aqueous cleavage of the Zn-O bond of Zn(OH)(H2O)2-OIn(OH)2(H2O) (a cluster model of an oxide of In, Ga, Zn or Sn, such as IGZO or ITO) by HF with H3O⁺, 3 additional explicit water molecules, 1 M preassociated etchant, incoming ligand binds to the metal first by ωB97M-V/SMD//B3LYP-D4 (remark: this method missed its lab check; includes the metal's uptake of water; the metal may hold too few waters; forms with a further bridge, which can be much lower, were left out) -> Gibbs energy change ΔG for forming the prereaction complex from the separated reactants at 25 °C -110.9 kJ mol⁻¹, ΔG‡(TS1) vs. separated reactants (Zn–F formation, 25 °C) -102.0 kJ mol⁻¹, G(intermediate) − G(separated reactants) at 25 °C (bond intact, new non-aqua ligand on the metal) -118.6 kJ mol⁻¹, ΔG of TS2 vs. separated reactants (Zn–O cleavage, 25 °C) -83.8 kJ mol⁻¹, free energy of the product complex with respect to the isolated reactants at 25 °C -98.7 kJ mol⁻¹
the aqueous cleavage of the Si-H bond of Si(OH)3-H by HF2⁻ with NH4⁺, 3 further explicit waters, etchant at 1 mol/L, its parts already together, associative path by DLPNO-CCSD(T)/CBS//B3LYP-D4 plus ωB97M-V/SMD solvation (remark: this method missed its lab check) -> Gibbs energy change ΔG for forming the prereaction complex from the separated reactants at 25 °C 10.5 kJ mol⁻¹, ΔG‡(TS1) vs. separated reactants (Si–F formation, 25 °C) 58.3 kJ mol⁻¹, G(adduct intermediate) − G(separated reactants) at 25 °C 27.7 kJ mol⁻¹, ΔG_TS2 (Si-H breaking + H transfer, T = 25 °C, relative to the free reactants) 65.8 kJ mol⁻¹, free energy of the product complex with respect to the isolated reactants at 25 °C -85.1 kJ mol⁻¹
Si–H cleavage reaction of SiF3-H with NH2O⁻ in water, 3 extra explicit H2O, [etchant] = 1 M, associative pathway by DLPNO-CCSD(T)/CBS//B3LYP-D4 plus ωB97M-V/SMD solvation (remark: this method missed its lab check) -> Gibbs energy change ΔG for forming the prereaction complex from the separated reactants at 25 °C 37.5 kJ mol⁻¹, Gibbs free energy at 25 °C of adduct intermediate Int1 referenced to the infinitely separated reactants -67.6 kJ mol⁻¹, relative free energy of TS2 at 25 °C (Si-O bond formation, separated reactants taken as zero) -46.9 kJ mol⁻¹, G_rel of intermediate 2 (adduct, 25 °C, reference: reactants at infinite separation) -42.5 kJ mol⁻¹, relative Gibbs energy of the third transition state (hydrogen transfer, 25 °C, separated reactants = 0) -38.4 kJ mol⁻¹, Gibbs free energy of the third intermediate (adduct) relative to the separated reactants at 25 °C -57.6 kJ mol⁻¹
the aqueous cleavage of the Si-O bond of Si(OSiH3)2F-OSiH3 (a cluster model of SiO2) by NH2OH (by its O), 3 further explicit waters, etchant at 1 mol/L, associative path by LC-ωPBE-D3(BJ)/SMD//B3LYP-D4 (remark: this method missed its lab check) -> Gibbs energy change ΔG for forming the prereaction complex from the separated reactants at 25 °C 26.3 kJ mol⁻¹, ΔG‡(TS1) vs. separated reactants (Si–O formation, 25 °C) 42.6 kJ mol⁻¹, Gibbs free energy at 25 °C of adduct intermediate Int1 referenced to the infinitely separated reactants 15.0 kJ mol⁻¹, G_rel of intermediate 2 (adduct, 25 °C, reference: reactants at infinite separation) 72.9 kJ mol⁻¹, free energy of the product complex with respect to the isolated reactants at 25 °C 24.0 kJ mol⁻¹
Ga–O bond scission in GaCl2(H2O)-OGa(OH)2(H2O), a molecular model of Ga2O3, via acidic hydrolysis with H3O⁺ in water, reactants plus 3 explicit H2O, etchant conc. 1 M, hydrolysis route by r2SCAN-D4/SMD//B3LYP-D4 (remark: this method missed its lab check; includes the metal's uptake of water; the metal may hold too few waters; forms with a further bridge, which can be much lower, were left out) -> Gibbs energy change ΔG for forming the prereaction complex from the separated reactants at 25 °C -20.5 kJ mol⁻¹, free energy barrier to Ga–O bond breaking measured from the isolated reactants at 25 °C 2.0 kJ mol⁻¹, free energy of the product complex with respect to the isolated reactants at 25 °C -11.0 kJ mol⁻¹
aqueous cleavage of the Ge-Si bond of Ge(OH)-Si at a corner of a ten-atom cage cut from silicon and capped with H, as on a (111) face, with Si elsewhere (a cluster model of SiGe) by F⁻, direct mechanism with no adduct intermediate, 3 additional explicit waters, etchant concentration 1 mol/L by ωB97M-V/C-PCM//B3LYP-D4 (remark: this method missed its lab check) -> Gibbs energy change ΔG for forming the prereaction complex from the separated reactants at 25 °C 25.4 kJ mol⁻¹, Gibbs free energy of the transition state (Ge–F formation, Ge–Si cleavage and H transfer) relative to the separated reactants at 25 °C 145.4 kJ mol⁻¹, free energy of the product complex with respect to the isolated reactants at 25 °C 34.0 kJ mol⁻¹
F⁻ attack with NH4⁺ on the Ge-Ge bond of GeH(OH)2-GeH3 in aqueous solution (germanium cluster model), microsolvated by 3 additional H2O, c(preassociated etchant) = 1 mol/L, direct path without an adduct by PBE0-D3(BJ)/SMD//B3LYP-D4 (remark: this method missed its lab check) -> Gibbs energy change ΔG for forming the prereaction complex from the separated reactants at 25 °C 15.4 kJ mol⁻¹, Gibbs free energy of the first transition state (Ge-F bond formation and Ge-Ge bond cleavage) relative to the separated reactants at 25 °C 115.7 kJ mol⁻¹, intermediate free energy referenced to the free reactants (bond broken, entering group bonded to the centre, 25 °C) 107.2 kJ mol⁻¹, ΔG of TS2 vs. separated reactants (H transfer, 25 °C) 119.2 kJ mol⁻¹, free energy of the product complex with respect to the isolated reactants at 25 °C 33.3 kJ mol⁻¹
aqueous cleavage of the Si-N bond of Si(OSi(OH)3)(OH)2-NHSiH3 (a cluster model of nitride with silica on it) by F⁻ with NH4⁺, 3 additional explicit water molecules, 1 M preassociated etchant, associative pathway by ωB97M-V/SMD//B3LYP-D4 (remark: this method missed its lab check) -> Gibbs energy change ΔG for forming the prereaction complex from the separated reactants at 25 °C 2.0 kJ mol⁻¹, ΔG‡(TS1) vs. separated reactants (Si–F formation, 25 °C) 38.1 kJ mol⁻¹, Gibbs free energy at 25 °C of adduct intermediate Int1 referenced to the infinitely separated reactants 10.5 kJ mol⁻¹, ΔG of TS2 vs. separated reactants (H transfer, 25 °C) 36.8 kJ mol⁻¹, G_rel of intermediate 2 (adduct, 25 °C, reference: reactants at infinite separation) 7.3 kJ mol⁻¹, Gibbs free energy of the third intermediate (adduct) relative to the separated reactants at 25 °C 26.5 kJ mol⁻¹
cleavage of the Si–Si bond in the Si cluster model SiH(SiH3)2-SiH3 by HF in water, direct mechanism with no adduct intermediate, 6 additional explicit waters, etchant concentration 1 mol/L by r2SCAN-D4/SMD//B3LYP-D4 (remark: this method missed its lab check) -> Gibbs energy change ΔG for forming the prereaction complex from the separated reactants at 25 °C 28.8 kJ mol⁻¹, G_rel(TS) referenced to separated reactants, Si-F bond making, Si-Si bond breaking plus H transfer, 25 °C 123.0 kJ mol⁻¹, free energy of the product complex with respect to the isolated reactants at 25 °C -18.8 kJ mol⁻¹
Si-Si bond-breaking attack of NH2O⁻(aq) on the SiH2F-SiH3 cluster model of silicon, 3 extra explicit H2O, [etchant] = 1 M, associative pathway by PBE0-D3(BJ)/SMD//B3LYP-D4 (remark: this method missed its lab check) -> Gibbs energy change ΔG for forming the prereaction complex from the separated reactants at 25 °C 24.7 kJ mol⁻¹, Gibbs free energy at 25 °C of adduct intermediate Int1 referenced to the infinitely separated reactants -19.6 kJ mol⁻¹, relative free energy of TS2 at 25 °C (Si-O bond formation, separated reactants taken as zero) 18.6 kJ mol⁻¹, G_rel of intermediate 2 (adduct, 25 °C, reference: reactants at infinite separation) 8.4 kJ mol⁻¹, ΔG of the third saddle point relative to separated reactants, breaking of the Si-Si bond, 25 °C 19.2 kJ mol⁻¹, free-energy change for forming the third intermediate (cleaved bond, new group at the reaction centre) from the separated reactants at 25 °C -22.0 kJ mol⁻¹
Si-Si bond cleavage in Si(OH)3-Si(SiH3)3 (a cluster model of silicon) by F⁻ in aqueous solution, 3 extra explicit H2O, [etchant] = 1 M, associative pathway by ωB97M-V/C-PCM//B3LYP-D4 (remark: this method missed its lab check) -> Gibbs energy change ΔG for forming the prereaction complex from the separated reactants at 25 °C 5.7 kJ mol⁻¹, ΔG‡(TS1) vs. separated reactants (Si–F formation, 25 °C) 39.4 kJ mol⁻¹, Gibbs free energy at 25 °C of adduct intermediate Int1 referenced to the infinitely separated reactants 18.0 kJ mol⁻¹, Gibbs free energy of the second intermediate (bond cleaved, new group on the central atom) relative to the separated reactants at 25 °C -23.3 kJ mol⁻¹, relative Gibbs energy of the third transition state (hydrogen transfer, 25 °C, separated reactants = 0) 0.8 kJ mol⁻¹, free energy of the product complex with respect to the isolated reactants at 25 °C -67.1 kJ mol⁻¹
cleavage of the Si–Ge bond by aqueous F⁻ in the Si(GeH3)(OH)2-GeH3 cluster model of SiGe, 2 extra explicit H2O, [etchant] = 1 M, associative pathway by r2SCAN-D4/SMD//B3LYP-D4 (remark: this method missed its lab check) -> Gibbs energy change ΔG for forming the prereaction complex from the separated reactants at 25 °C -8.2 kJ mol⁻¹, ΔG‡(TS1) vs. separated reactants (Si–F formation, 25 °C) 16.3 kJ mol⁻¹, Gibbs free energy at 25 °C of adduct intermediate Int1 referenced to the infinitely separated reactants 3.5 kJ mol⁻¹, ΔG of TS2 vs. separated reactants (Si–Ge cleavage, 25 °C) 7.3 kJ mol⁻¹, Gibbs free energy of the second intermediate (bond cleaved, new group on the central atom) relative to the separated reactants at 25 °C -16.2 kJ mol⁻¹, relative Gibbs energy of the third transition state (hydrogen transfer, 25 °C, separated reactants = 0) -16.6 kJ mol⁻¹
the aqueous cleavage of the Si-H bond of Si(SiH3)2(OH)-H (a cluster model of silicon) by F⁻ with NH4⁺, 3 further explicit waters, etchant at 1 mol/L, its parts already together, associative path by LC-ωPBE-D3(BJ)/SMD//B3LYP-D4 (remark: this method missed its lab check) -> Gibbs energy change ΔG for forming the prereaction complex from the separated reactants at 25 °C 17.9 kJ mol⁻¹, ΔG‡(TS1) vs. separated reactants (Si–F formation, 25 °C) 45.6 kJ mol⁻¹, G(adduct intermediate) − G(separated reactants) at 25 °C 33.7 kJ mol⁻¹, ΔG_TS2 (Si-H breaking + H transfer, T = 25 °C, relative to the free reactants) 78.4 kJ mol⁻¹, free energy of the product complex with respect to the isolated reactants at 25 °C -41.7 kJ mol⁻¹
the aqueous cleavage of the Si-O bond of SiF3-OSi(OH)3 (a cluster model of SiO2) by F⁻, 4 further explicit waters, etchant at 1 mol/L, associative path by ωB97M-V/SMD//B3LYP-D4 (remark: this method missed its lab check) -> Gibbs energy change ΔG for forming the prereaction complex from the separated reactants at 25 °C 0.4 kJ mol⁻¹, ΔG‡(TS1) vs. separated reactants (Si–F formation, 25 °C) 3.5 kJ mol⁻¹, Gibbs free energy at 25 °C of adduct intermediate Int1 referenced to the infinitely separated reactants -45.2 kJ mol⁻¹, relative free energy of TS2 at 25 °C (Si-O bond formation, separated reactants taken as zero) -29.4 kJ mol⁻¹, G_rel of intermediate 2 (adduct, 25 °C, reference: reactants at infinite separation) -43.5 kJ mol⁻¹, Gibbs free energy of the third intermediate (adduct) relative to the separated reactants at 25 °C -5.2 kJ mol⁻¹
aqueous cleavage of the Si-O bond of Si(OH)2-O in the ring Si(OH)2O(SiH2O)4 (a cluster model of SiO2) by two HF, 3 additional explicit water molecules, 1 M preassociated etchant, associative pathway by PBE0-D3(BJ)/SMD//B3LYP-D4 (remark: this method missed its lab check) -> Gibbs energy change ΔG for forming the prereaction complex from the separated reactants at 25 °C 20.1 kJ mol⁻¹, relative Gibbs free energy of TS1 (Si-F bond forming and 2 H transfers, 25 °C, separated reactants set to zero) 54.0 kJ mol⁻¹, Gibbs free energy at 25 °C of adduct intermediate Int1 referenced to the infinitely separated reactants 40.2 kJ mol⁻¹, ΔG of TS2 vs. separated reactants (H transfer, 25 °C) 44.9 kJ mol⁻¹, G_rel of intermediate 2 (adduct, 25 °C, reference: reactants at infinite separation) 42.0 kJ mol⁻¹, free energy of the product complex with respect to the isolated reactants at 25 °C 9.8 kJ mol⁻¹
Si–Ge bond oxidation in Si(GeH3)(OH)2-GeH3 (SiGe model cluster) by aqueous HO2⁻, stepwise oxidative pathway, 1 M etchant, 4 added explicit waters by ωB97M-V/SMD//B3LYP-D4 (remark: this method missed its lab check) -> Gibbs energy change ΔG for forming the prereaction complex from the separated reactants at 25 °C -15.8 kJ mol⁻¹, ΔG‡(TS1) vs. separated reactants (Si–O formation, 25 °C) 18.2 kJ mol⁻¹, G(adduct intermediate) − G(separated reactants) at 25 °C -8.1 kJ mol⁻¹, free energy of the second transition state (formation of the Ge-O bond, cleavage of the Si-Ge and O-O bonds and hydrogen transfer) with respect to the isolated reactants at 25 °C 19.3 kJ mol⁻¹, free energy of the product complex with respect to the isolated reactants at 25 °C -485.8 kJ mol⁻¹
the aqueous cleavage of the Si-Si bond of SiH-Si at a corner of a ten-atom cage cut from silicon and capped with H, as on a (111) face (a cluster model of silicon) by HF with H3O⁺, 3 further explicit waters, etchant at 1 mol/L, its parts already together, direct path with no adduct by ωB97M-V/C-PCM//B3LYP-D4 (remark: this method missed its lab check) -> Gibbs energy change ΔG for forming the prereaction complex from the separated reactants at 25 °C 41.5 kJ mol⁻¹, ΔG‡ relative to separated reactants (Si-F forming, Si-Si breaking, 3 H transfers, 25 °C) 175.8 kJ mol⁻¹, free energy of the product complex with respect to the isolated reactants at 25 °C -24.5 kJ mol⁻¹
Zr-O bond breaking by H2O2(aq), without O-O scission, in ZrO2 modeled as a Zr(OH)3-OZr(OH)3 cluster, 3 extra explicit H2O, [etchant] = 1 M, incoming ligand coordinates to the metal first by ωB97M-V/C-PCM//B3LYP-D4 (remark: this method missed its lab check; includes the metal's uptake of water; the metal may hold too few waters; forms with a further bridge, which can be much lower, were left out) -> Gibbs energy change ΔG for forming the prereaction complex from the separated reactants at 25 °C -106.4 kJ mol⁻¹, ΔG‡(TS1) vs. separated reactants (Zr–O formation, 25 °C) -90.5 kJ mol⁻¹, free-energy difference at 25 °C (first intermediate, with the bond intact and a non-water entering group attached to the metal, minus separated reactants) -120.2 kJ mol⁻¹, ΔG of TS2 vs. separated reactants (H transfer, 25 °C) -120.8 kJ mol⁻¹, G(INT2) − G(separated reactants) at 25 °C (bond intact, new non-aqua ligand on the metal) -150.1 kJ mol⁻¹, Gibbs energy of the third transition state relative to the separated reactants (Zr-O forms, Zr-O breaks and H transfer, 25 °C) -95.1 kJ/mol
aqueous-phase Si-H cleavage reaction between HF and the SiH(SiH3)F-H cluster representing silicon, 3 extra explicit H2O, [etchant] = 1 M, associative pathway by PBE0-D3(BJ)/SMD//B3LYP-D4 (remark: this method missed its lab check) -> Gibbs energy change ΔG for forming the prereaction complex from the separated reactants at 25 °C 27.4 kJ mol⁻¹, G(adduct intermediate) − G(separated reactants) at 25 °C 32.5 kJ mol⁻¹, ΔG_TS2 (Si-H breaking + H transfer, T = 25 °C, relative to the free reactants) 51.4 kJ mol⁻¹, free energy of the product complex with respect to the isolated reactants at 25 °C -51.5 kJ mol⁻¹
the aqueous cleavage of the Al-O bond of Al(OH)2(H2O)-OAl(OH)2(H2O) (a cluster model of Al2O3) by H3PO4, 3 further explicit waters, etchant at 1 mol/L, a path on which the metal first binds the new group by PBE0-D3(BJ)/SMD//B3LYP-D4 (remark: this method missed its lab check; includes the metal's uptake of water; the metal may hold too few waters; forms with a further bridge, which can be much lower, were left out) -> Gibbs energy change ΔG for forming the prereaction complex from the separated reactants at 25 °C -46.1 kJ mol⁻¹, ΔG‡(TS1) vs. separated reactants (Al–O formation, 25 °C) -18.6 kJ mol⁻¹
the aqueous cleavage of the Ge-Ge bond of Ge(OH)2-Ge on an edge of a ten-atom cage cut from germanium and capped with H, as on a (100) face (a cluster model of germanium) by HF2⁻, 3 further explicit waters, etchant at 1 mol/L, associative path by LC-ωPBE-D3(BJ)/SMD//B3LYP-D4 (remark: this method missed its lab check) -> Gibbs energy change ΔG for forming the prereaction complex from the separated reactants at 25 °C 21.2 kJ mol⁻¹, free energy of TS1 (Ge–F formation with H transfer) relative to the isolated reactants at 25 °C 50.2 kJ mol⁻¹, Gibbs free energy at 25 °C of adduct intermediate Int1 referenced to the infinitely separated reactants 44.3 kJ mol⁻¹, ΔG(TS2) vs. separated reactants (Ge-Ge breaks, H transfer, 25 °C) 132.7 kJ mol⁻¹, Gibbs free energy of the second intermediate (bond cleaved, new group on the central atom) relative to the separated reactants at 25 °C 124.9 kJ mol⁻¹, relative free energy of TS3 (2 H transfers, 25 °C, isolated reactants = 0) 132.5 kJ mol⁻¹
aqueous In-N scission with the HF/H3O⁺ pair as the etchant (InF2(H2O)-NHIn(OH)2(H2O) cluster for InN), 3 additional explicit water molecules, 1 M preassociated etchant, incoming ligand binds to the metal first by PBE0-D3(BJ)/SMD//B3LYP-D4 (remark: this method missed its lab check; includes the metal's uptake of water; the metal may hold too few waters; forms with a further bridge, which can be much lower, were left out) -> Gibbs energy change ΔG for forming the prereaction complex from the separated reactants at 25 °C -95.8 kJ mol⁻¹, ΔG‡(TS1) vs. separated reactants (In–F formation, 25 °C) -75.4 kJ mol⁻¹, G(intermediate) − G(separated reactants) at 25 °C (bond intact, new non-aqua ligand on the metal) -108.0 kJ mol⁻¹, ΔG_TS2 (In-N breaking + 2 H transfers, T = 25 °C, relative to the free reactants) -29.8 kJ mol⁻¹, free energy of the product complex with respect to the isolated reactants at 25 °C -122.0 kJ mol⁻¹
aqueous cleavage of the Sn-O bond of Sn(OH)3-OGa(OH)2(H2O) (a cluster model of an oxide of In, Ga, Zn or Sn, such as IGZO or ITO) by oxalic acid, 3 extra explicit H2O, [etchant] = 1 M, incoming ligand coordinates to the metal first by r2SCAN-D4/SMD//B3LYP-D4 (remark: this method missed its lab check; includes the metal's uptake of water; the metal may hold too few waters; forms with a further bridge, which can be much lower, were left out) -> Gibbs energy change ΔG for forming the prereaction complex from the separated reactants at 25 °C -94.9 kJ mol⁻¹, ΔG‡(TS1) vs. separated reactants (Sn–O formation, 25 °C) -74.0 kJ mol⁻¹, relative free energy of TS2 at 25 °C (Sn-O bond formation, separated reactants taken as zero) -80.0 kJ mol⁻¹, G(INT2) − G(separated reactants) at 25 °C (bond intact, new non-aqua ligand on the metal) -143.6 kJ mol⁻¹
Si–H oxidation in Si(SiH3)3–H (Si cluster model) by H2O2(aq), 3 additional explicit water molecules, 1 M etchant, single-step oxidation by ωB97M-V/SMD//B3LYP-D4 (remark: this method missed its lab check) -> Gibbs energy change ΔG for forming the prereaction complex from the separated reactants at 25 °C 28.2 kJ mol⁻¹, ΔG‡ relative to separated reactants (Si-O and H-O forming, Si-H and O-O breaking, 25 °C) 147.4 kJ mol⁻¹, free energy of the product complex with respect to the isolated reactants at 25 °C -376.8 kJ mol⁻¹